Simulation summary

HfZr₆Bi₂ in P-62m by r2SCAN → imaginary part of the dielectric constant due to interband transitions at 0.5 eV 67, imaginary part of the dielectric constant due to interband transitions at 0.75 eV 55, imaginary part of the dielectric constant due to interband transitions at 1 eV 40, imaginary part of the dielectric constant due to interband transitions at 1.25 eV 33, imaginary part of the dielectric constant due to interband transitions at 1.5 eV 31, imaginary part of the dielectric constant due to interband transitions at 2 eV 22
Co₄NiIn₅ in P4/mmm by r2SCAN → volume per atom 15.2 Å3/atom
SrCr₂PaO₈ in I-4m2 by r2SCAN+U → total spin mag. moment incl. SO coupling 1.00 μB per formula unit
Ta₅Mo₄Fe in P4/mmm by r2SCAN → shear modulus 81.6 GPa, elastic modulus (E) 219 GPa, Poisson ratio (ν) 0.34, volumetric mass density 13.7 g cm⁻³, bulk modulus of elasticity 232 GPa, Ranganathan–Ostoja-Starzewski anisotropy index 0.47
Mg₂NiGa₂ in C2/m by r2SCAN → mean atoms-in-molecules (AIM) charge on Mg 1.56 e, mean atoms-in-molecules (AIM) charge on Ni -1.12 e, mean atoms-in-molecules (AIM) charge on Ga -1.00 e
C₂₈H₂₂CuN₈O₆ in P-1 by r2SCAN+rVV10 → energy above the ground-state hull 209 meV per atom, atomisation energy per atom 5.22 eV per atom, volumetric mass density 1.74 g cm⁻³
SrYTe2 in R-3m by r2SCAN+rVV10 → DOS(EF) (with SOC) 0.44 per eV per atom
Sr₂YInS₅ in Cmc2₁ by r2SCAN → heat of formation -1.99 eV per atom
YV₂B₆ in P6/mmm by r2SCAN → ⟨ε2^inter⟩ (800–2500 nm) 23
Sr₂CaPt in Pnma by r2SCAN → bulk resistivity times mean free path along the axis where the product is largest 52.4 ×10⁻¹⁶ Ω m²
CaCeBi in I4/mmm by HSE06 → calculated E_gap 0.00 eV
Sr₄BiSbO in I4mm by r2SCAN+rVV10 → valence-band separation Ev1 − Ev2 0.00 eV